- CH3CH2C(ads) → CH3CHC(ads) + H(ads) on the Ir(111) surface: RPBE//rev-vdW-DF2 activation barrier from the adsorbed reactant 0.96 eV
- gas-phase dissociation AlPhCl2 → AlCl2 + Ph: ωB97M-V//ωB97X-D3(BJ) (remark: not checked against measurements) bond dissociation energy at 0 K 4.12 eV
- gas-phase dissociative electron attachment e⁻ + NEt3 → CH3CH2N(CH2)CH2CH3⁻ + CH3, parent molecule: triethylamine: PBE0-D3(BJ)//ωB97X-D3(BJ) (remark: not checked against measurements) thermochemical threshold energy at 0 K 3.58 eV
- the gas-phase reaction [Ag(NMe2)]2 → 2 Ag(NMe2): ωB97M-V//PBE0-D3(BJ) (remark: not checked against measurements) dissociation enthalpy at 298 K 203.1 kJ/mol, Gibbs energy of reaction at 298 K and 1 bar 147 kJ/mol, Gibbs energy of reaction at 500 K and 1 bar 107 kJ/mol, Gibbs energy of reaction at 700 K and 1 bar 68 kJ/mol
- gaseous BCl2(StBu), name: (tert-butanethiolato)dichloroborane: ωB97M-V without VV10//ωB97X-D3(BJ) dipole moment 2.77 D
- baddeleyite (zirconia), fluorine interstitial defect, net spin 1 μB at charge 0 and 0 μB at charge -1, in a metastable form at charge 0: DD-r2SCAN (remark: the host also self-traps holes; such barriers missed their lab check, and real ones can be far lower) Marcus capture barrier (hole capture at charge -1) 0.00 eV
- amorphous InGaZnO4 cooled from the melt at 270 K/ps, Ga atom (bonded to 4 O; 3.44 Å from the defect) at interstitial H (charge +1; as a hydroxyl; nearest metals Zn at 2.6 Å, Zn at 2.6 Å, Zn at 2.7 Å, In at 2.9 Å and Ga at 3.1 Å): DFT (r2SCAN) (remark: not checked against measurements; a learned potential made the glass; without the cell's charged background, about 0.2 eV higher per unit of positive charge; with the core hole its sign may differ) initial-state Ga 1s binding-energy shift (relative to its element's mean in the defect-free film) -0.23 eV, initial-state Ga 1s binding-energy shift (relative to the same atom without the defect) -0.15 eV
- zinc-blende gallium arsenide, titanium interstitial defect: hybrid DFT (HSE06) distance from the Ti atom to its nearest neighbour, Ga (charge +2) 2.65 Å, distance from the Ti atom to its nearest neighbour, Ga (charge +1) 2.61 Å
- CH3C(ads) → CH3(ads) + C(ads) on Ru(0001): r2SCAN+rVV10//rev-vdW-DF2 (remark: not checked against measurements) reaction energy (each species adsorbed separately) 0.13 eV
- an isolated pair of neutral Sr and Pd atoms, lowest electronic state found: scalar-relativistic r2SCAN energy of the next electron configuration found above the lowest (0.3 Å apart) 0.51 eV, energy of the next electron configuration found above the lowest (0.35 Å apart) 0.10 eV, energy of the next electron configuration found above the lowest (0.45 Å apart) 0.02 eV, energy of the next electron configuration found above the lowest (0.5 Å apart) 0.05 eV, energy of the next electron configuration found above the lowest (0.6 Å apart) 0.35 eV, energy of the next electron configuration found above the lowest (0.7 Å apart) 0.23 eV
- uncovered (110) face of tungsten, C atom (bonded to 2 H and 2 C) of intact adsorbed (2,4-dimethylpentadienyl)(ethylcyclopentadienyl)ruthenium, coverage 0.88 per nm²: RPBE ΔSCF on r2SCAN+rVV10 geometries (remark: not checked against measurements; partly dissociated, with a bond stretched by over 18%) core-level C 1s binding-energy shift (relative to C bonded to 2 H and 2 C in gaseous Ru(EtCp)(dmpd), after adding the adsorbate-free surface's work function) -0.72 eV
- CsCl-type RhAl(110) + 8.0 O/nm² (random deposition, annealed), mean of 2 samples, 100 Å² surface cell: DFT (r2SCAN) mean Al-O bond length between added atoms and the substrate 1.77 Å, mean Rh-O bond length between added atoms and the substrate 2.31 Å
- W native oxide, modeled as a-WO3 with 4.1 OH/nm², reaction Ru(C6H6)(chd) → Ru(C6H6)* + chd (Ru(C6H6)(chd) = (benzene)(1,3-cyclohexadiene)ruthenium), 1.46 nm² cell, gas at 10 Pa: transition-state theory on rev-vdW-DF2//r2SCAN+rVV10 (remark: this method missed its lab check on sticking probabilities; a lower path may exist; from a constrained structure, not a true saddle; its electronic state is in doubt; may be too low, as electrons probably enter the slab's coarsely sampled conduction band; one patch of a glass that a learned potential made; with estimated vibrations) Arrhenius activation energy of the reaction from the adsorbed state (250 °C) 1.62 eV, log10 of the rate constant of the reaction from the adsorbed state in s⁻¹ (250 °C) -2.9, log10 of the reaction probability per collision (250 °C) -14.0
- 3C-silicon carbide, substitutional chromium impurity at the carbon site: r2SCAN with HSE06 band edges (remark: this method missed its lab check on levels) zero phonon line (electron capture at charge +2) 1.47 eV, relaxation energy (electron capture at charge +2) 0.39 eV, mean phonon energy (electron capture at charge +2) 68 meV, lower bound on the Huang Rhys factor (electron capture at charge +2) 5.7, classical barrier to nonradiative capture (electron capture at charge +2) 0.75 eV, emission width at 300 K (electron capture at charge +2) 0.41 eV
- BuNH2 adsorbed on amorphous SiO2 with 2.1 OSiMe3 and 2.1 OH per nm², coverage 0.69 per nm², intact: r2SCAN+rVV10 (remark: not checked against measurements; distant slab atoms move, so it may depend on the cell's size; one small patch, and a learned potential made the glass; the surface is metastable, as it has a lower form) adsorption energy (negative if bound) -1.00 eV
- ordered Hf0.5Zr0.5O2 [Pc], substitutional tungsten impurity at the hafnium site, net spin 1 μB at charge -5 and 0 μB at charge -6: hybrid DFT (HSE06) (remark: one charge is never the lowest (negative U); the same atoms are lower as another defect; a lower electronic state was found; an unsure charge correction; such values missed their lab check) relaxation energy (charge -5, from the geometry of charge -6) 1.03 eV, Huang Rhys factor (charge -5, from the geometry of charge -6) 44, effective phonon energy (charge -5, along the -5/-6 configuration coordinate) 18 meV, relaxation energy (charge -6, from the geometry of charge -5) 1.14 eV, Huang Rhys factor (charge -6, from the geometry of charge -5) 34, effective phonon energy (charge -6, along the -5/-6 configuration coordinate) 28 meV